First-principles data

* Mn3Mo2O8 (P1): DFT (r2SCAN) V/N 11 Å³ per atom